First-principles data

* Sb4SeTe5 (Imm2), neutral Te-on-Sb antisite (site 4 of 4), 30-atom cell, from the pure elements: r2SCAN (remark: doubtful: the cells may differ in a second way, such as a distortion that only some of them made, so their differences needn't come from the stated change) formation energy -0.51 eV
* Ti₂Nb₄CN₅ (P1), neutral point defect V_Ti (next to 6 N), 36-atom supercell, elemental reference states: HSE06 (remark: doubtful: it includes the strain energy of another functional's geometry) formation energy 2.19 eV
* Nb₂Ru₃Ni₃Al₄ (P1), neutral point defect Ni_Ru (site 2 of 3), 36-atom supercell, elemental reference states: optB86b-vdW (remark: doubtful: it includes the strain energy of another functional's geometry) formation energy 0.43 eV
* K₂TlInO₄ (P2/m), neutral point defect V_O (next to 2 In and 1 Tl), 32-atom supercell, elemental reference states: MACE-MPA-0 (machine-learned potential) formation energy 3.33 eV
* Ba₃SrAu₄ (Im3̄m), neutral point defect Nᵢ, 32-atom supercell, elemental reference states: PET-OMAD-S (machine-learned potential) formation energy 0.44 eV
* PdCo₇Si₂Ge₂ (Pm), neutral point defect V_Ge (site 2 of 2), 24-atom supercell, elemental reference states: HSE06 (remark: doubtful: it includes the strain energy of another functional's geometry) formation energy 0.02 eV
* PtSbS (P2₁3), neutral point defect S_Pt, 24-atom supercell, elemental reference states: LDA (remark: doubtful: it includes the strain energy of another functional's geometry) formation energy 1.51 eV
* Hg₄SSe₂Te (I4̄2m), neutral point defect V_Se, 32-atom supercell, elemental reference states: MACE-MPA-0 (machine-learned potential) formation energy 1.14 eV
* VSiSb (P4/nmm), neutral point defect Nᵢ, 24-atom supercell, elemental reference states: PBEsol formation energy 1.60 eV
* YMnGeO₅ (P1̄), neutral point defect V_Y, 32-atom supercell, elemental reference states: PBEsol formation energy 7.93 eV
* Zr₃TiTe₈ (C2/m), neutral point defect Fᵢ, 24-atom supercell, elemental reference states: vdW-DF3-opt2 (remark: doubtful: it includes the strain energy of another functional's geometry) formation energy -2.10 eV
* Bi₃PS₃ (P2₁/m), neutral point defect Bi_P, 28-atom supercell, elemental reference states: HSE06 (remark: doubtful: it includes the strain energy of another functional's geometry) formation energy 0.67 eV